Compound; Space group; Case; Method; Work function [eV]
V2C; Pbcn; (110) surface; LDA; 3.5
hexagonal BaSn3; P63/mmc; (10-10) facet; r2SCAN; 2.6
cubic HoAuPb; F-43m; (110) facet; r2SCAN; 3.9
orthorhombic ZrPdSi; Pnma; (101) facet; PBEsol; 3.7
La3Pd2Cu3; Cmcm; (010) surface; r2SCAN; 2.8
TiTaN; Cmmm; (021) surface; r2SCAN; 4.3
tetragonal Ta2Te; P4/nmm; (001) facet; r²SCAN+rVV10; 3.8
orthorhombic Ba3Pd2Cu; Pnma; (101) facet; r²SCAN+rVV10; 2.4